First-principles data

Task: estimate the DFT (r2SCAN) result for SrPd2In (Pmma).
Answer: formation energy -0.67 eV atom⁻¹

Task: estimate the DFT (r2SCAN) result for Ir3NaB2 (P6/mmm).
Answer: formation energy -0.32 eV atom⁻¹

Q: What does DFT (r2SCAN) give for SnAl4Au3La2 (P-4m2)?
A: The formation energy is -0.77 eV atom⁻¹.

Task: estimate the r²SCAN+rVV10 result for Al2CaTe4 (I422).
Answer: formation energy -0.90 eV atom⁻¹

Q: What does DFT (r2SCAN) give for RuNiY2 (P4/mmm)?
A: The formation energy is -0.35 eV atom⁻¹.

Task: estimate the DFT (r2SCAN) result for ReBa2KO6 (P21/c).
Answer: formation energy -2.48 eV atom⁻¹

Q: What does DFT (r2SCAN) give for KCoHfS3 (P21/m)?
A: The formation energy is -1.44 eV atom⁻¹.

Q: What does DFT (r2SCAN) give for GaNi2ScCa (Imm2)?
A: The formation energy is -0.41 eV atom⁻¹.

Task: estimate the DFT (r2SCAN) result for Hf2IrZn (P21/m).
Answer: formation energy -0.69 eV atom⁻¹

Q: What does DFT (r2SCAN) give for BaAuGa3 (I4mm)?
A: The formation energy is -0.58 eV atom⁻¹.

Q: What does DFT (r2SCAN) give for Al5CoLa (P4/mmm)?
A: The formation energy is -0.34 eV atom⁻¹.

Task: estimate the DFT (r2SCAN) result for Ga2Au8Ca (C2/m).
Answer: formation energy -0.26 eV atom⁻¹

Task: estimate the r²SCAN+U result for TiMnSr2O6 (P4/mmm).
Answer: formation energy -2.99 eV atom⁻¹

Task: estimate the DFT (r2SCAN) result for GaRhNb (P-62m).
Answer: formation energy -0.60 eV atom⁻¹

Q: What does DFT (r2SCAN) give for ordered Ta1.5Nb0.5Mo (P4/mmm)?
A: The formation energy is -0.13 eV atom⁻¹.

Task: estimate the r²SCAN+rVV10 result for Na4BaCl6 (Cmcm).
Answer: formation energy -2.36 eV atom⁻¹

Task: estimate the DFT (r2SCAN) result for AgGa2Al3 (C2/m).
Answer: formation energy 0.06 eV atom⁻¹

Task: estimate the r²SCAN+U result for MnCoNiLi3O6 (C2).
Answer: formation energy -1.86 eV atom⁻¹

Task: estimate the DFT (r2SCAN) result for Nb2Ti3Zr2 (C2/m).
Answer: formation energy 0.11 eV atom⁻¹

Task: estimate the DFT (r2SCAN) result for GaCoFe2C (C2/m).
Answer: formation energy 0.05 eV atom⁻¹

Q: What does r²SCAN+U give for Fe5CuO8 (F-43m)?
A: The formation energy is -1.52 eV atom⁻¹.

Q: What does r²SCAN+rVV10 give for C7H8CuN4S2 (P-1)?
A: The formation energy is -0.01 eV atom⁻¹.

Task: estimate the r²SCAN+rVV10 result for Sn2InAgBr6 (R3).
Answer: formation energy -0.68 eV atom⁻¹

Task: estimate the DFT (r2SCAN) result for InRhDy4 (F-43m).
Answer: formation energy -0.65 eV atom⁻¹

Q: What does DFT (r2SCAN) give for V2TiN (P4/nmm)?
A: The formation energy is -1.01 eV atom⁻¹.

Task: estimate the DFT (r2SCAN) result for MgZnS2O8 (P21/c).
Answer: formation energy -1.84 eV atom⁻¹

Task: estimate the DFT (r2SCAN) result for alpha-IrV (Cmmm).
Answer: formation energy -0.61 eV atom⁻¹

Task: estimate the DFT (r2SCAN) result for TaNpKO6 (Imma).
Answer: formation energy -2.92 eV atom⁻¹

Task: estimate the r²SCAN+rVV10 result for Na2CeSnI8 (P2/m).
Answer: formation energy -1.12 eV atom⁻¹

Task: estimate the r²SCAN+rVV10 result for Ba8P4OF2 (I4/mmm).
Answer: formation energy -2.02 eV atom⁻¹

Task: estimate the r²SCAN+rVV10 result for C25H30Ag2B2F8N10O2 (P1).
Answer: formation energy -0.46 eV atom⁻¹

Q: What does r²SCAN+rVV10 give for Bi4Ca3Sr2 (P21/c)?
A: The formation energy is -1.07 eV atom⁻¹.